Computed values

- Sr2HfTiO6 (space group P4/mmm), at 5 GPa: DFT (PBE) CBM effective mass 0.66 mₑ